Calculated properties

B22P4S3 (C2/m) was studied in r²SCAN, where its D_calc equals 2.61 g/cc and its cohesion energy equals 5.79 eV atom⁻¹.
ordered Hg0.5Cd0.5P2 (C2221) was studied in r²SCAN+rVV10, where its D_calc equals 5.49 g/cc, its E_compound − E_competing phases equals 39 meV/atom and its cohesion energy equals 2.78 eV atom⁻¹.